Calculated properties

Crystal, Symmetry, Case, Method, Remark, Result
Mg4Pd2GaAl, P-6m2, -, AM05, doubtful: it includes the strain energy of another functional's geometry, formation energy -0.44 eV per atom
HgYAuGa, F-43m, same cell size and shape as MgYAuGa, WC, doubtful, Fermi-surface average of v_F 8.724 10⁵ m/s
Al4PSb3, R3m, -, DFT-r2SCAN, without LO-TO splitting, maximum zone-center phonon frequency (no LO-TO splitting) 421 cm⁻¹
CaRh2GaSi, I4mm, at 5 GPa, DFT-HSE06, -, volume 16.7 A^3/atom
Al3BN3P, P3m1, -, DFT-r2SCAN, -, formation energy -1.25 eV per atom
CuCdZn5Se7, R3m, -, PET-OMat-S (machine-learned potential), -, incompressibility 54 GPa
Zr6CO5, P4/mmm, -, DFT-PBEsol, -, electronic density of states near the Fermi level (within about 0.4 eV) 0.327 states/eV per atom; Hill shear modulus 105.6 GPa; Hill-averaged Young's modulus 267.0 GPa; elastic modulus C11 400.1 GPa; elastic modulus C12 199.8 GPa; elastic modulus C13 80.51 GPa
Re2GaC, P63/mmc, -, DFT (LDA), -, electronic density of states near the Fermi level (within about 0.2 eV) 0.801 states/eV per atom
VTl2F4, I4/mmm, +2.4% biaxial strain in the (001) plane, PBEsol+DMFT, -, largest screened d-shell local moment in the paramagnetic phase 2.958 μ_B; max. instantaneous d moment 2.998 μ_B
Zr3WIn2C2, P3m1, -, optB86b-vdW, -, electronic density of states near the Fermi level (within about 0.2 eV) 0.334 states/eV per atom
AuGaO2, R-3m, under 5 GPa, DFT-HSE06, -, volume 11.7 A^3/atom
Mo2IrAl9, P312, -, DFT-r2SCAN, -, calculated band-gap energy 0.00 eV
Mg4STe3, R3m, -, DFT-r2SCAN, -, static relative permittivity 7.4
MgCd3S3Te, Pmn21, same cell size and shape as MgHg3S3Te, DD-PBE0, -, calculated band-gap energy 2.53 eV
BaSrMgMoO6, F-43m, under 20 GPa, AM05, -, wavenumber of the lowest-lying optical phonon at the Brillouin zone centre (negative if imaginary) -61.43 cm⁻¹; mean electronic dielectric constant ε_∞ 5.023; directionally averaged long-wavelength refractive index 2.241; double refraction (n_e − n_o) 0.000
InAlGe2, P4/mmm, -, PET-MAD-S 1.6 (machine-learned potential), -, formation energy 0.28 eV per atom
AgLaZnIn2, I-4m2, -, r2SCAN+SOC, -, volume 23.9 A^3/atom
In2AlSbAs2, P3m1, -, DFT-PBEsol, -, "wavenumber of the lowest-lying optical phonon at the Brillouin zone centre (negative if imaginary) 31.76 cm⁻¹; lattice thermal conductivity at 300 K, averaged over x, y and z 8.551 W/mK; lattice thermal conductivity perpendicular to the c axis at 300 K 9.599 W/mK; direction-averaged lattice contribution to the thermal conductivity at 300 K with every element isotopically pure 8.570 W/mK"
thallium cobalt trichloride, P63/mmc, -2.4% isotropic strain within the (10-10) plane, DFT-PBEsol, -, electronic density of states near the Fermi level (within about 0.2 eV) 0.970 states/eV per atom; DOS spin polarization near E_F -77.85 %; maximum local spin moment 2.386 μ_B; strain energy per atom 4.782 meV atom⁻¹; mean biaxial stress (tension positive) -1.366 GPa
FrNa2AsTe4, I-42m, -, M06-SX, -, calculated band-gap energy 1.38 eV
In2Ga2AlAs5, Imm2, same cell size and shape as In2Ga2AlP5, HISS, -, calculated lowest direct bandgap 1.803 eV
TaFeNiAl, F-43m, same cell size and shape as TaFeIrAl, DFT-PBEsol, without LO-TO splitting, maximum zone-center phonon frequency (no LO-TO splitting) 273 cm⁻¹
TaCo2B2, Fmmm, -, DFT-r2SCAN, -, a 4.744 Å; lattice parameter b 4.745 Å; unit-cell parameter c 8.418 Å; ρ 11.23 g/cc; mean NN distance 2.065 Å; average distance from Ta to its 16 nearest neighbors 2.617 Å
vanadium, Pm-3n, -, DFT-PBEsol, -, electronic density of states near the Fermi level (within about 0.2 eV) 1.310 states/eV per atom
CaGa2O4, Fd-3m, -, r2SCAN+rVV10, -, calculated band-gap energy 3.47 eV
Sr2Au2SSeF2, P4mm, -, TPSS, -, volume 19.4 A^3/atom
Ti2Ge, I4/mcm, -, DFT-PBEsol, -, electronic density of states near the Fermi level (within about 0.2 eV) 0.527 states/eV per atom; Drude plasma energy ħω_p averaged over directions 3.361 eV; unscreened plasma energy in the basal plane 2.731 eV; c-axis unscreened plasma energy 4.356 eV; directionally averaged resistivity–mean free path product 16.84 10⁻¹⁶ Ω m²; basal-plane ρλ 23.32 10⁻¹⁶ Ω m²
TiNb2Au9, P-3m1, -, DFT-r2SCAN, -, wavenumber of the lowest-lying optical phonon at the Brillouin zone centre (negative if imaginary) 36.06 cm⁻¹
Cd3HgSTe3, P3m1, -1.5% uniaxial strain along [11-20], DFT-r2SCAN, without LO-TO splitting, maximum zone-center phonon frequency (no LO-TO splitting) 265 cm⁻¹
K3TaSeTe3, R3m, -, revTPSS, -, directionally averaged hole effective mass (harmonic mean) 0.716 mₑ
InGa2AlP4, C2/m, -, MACE-MPA-0 (machine-learned potential), -, formation energy -0.05 eV per atom
IrSnS, P21/c, -, DFT-PBEsol, -, formation energy -0.52 eV per atom